formula; system; functional; remark; harmonic vibrational frequency (intensity-weighted average) [cm^-1]
α-cristobalite SiO2(101) surface with 4.9 single silanol groups per nm²; "band of the bend of CH bonded to two C (the 4th highest in wavenumber of 8 such; 2 modes per cell) at the reacting site after the step O-H* + SiPh(OMe)3 → O-SiPh(OMe)2* + MeOH, in-plane cell area of 1.6 nm²"; rev-vdW-DF2; "such values missed their lab check in r2SCAN+rVV10; the product may have lower forms"; 980
adsorbate-free Si(111)-2×2 surface with adatoms; band of the umbrella of GeH3 bonded to Si (2 modes per cell) at the reacting site after the step Ge2H6(g) → GeH3* + GeH3* (at an adatom and the nearest rest atom (bare Si and bare Si)), in-plane cell area of 1.5 nm²; rev-vdW-DF2; the product may have lower forms; 749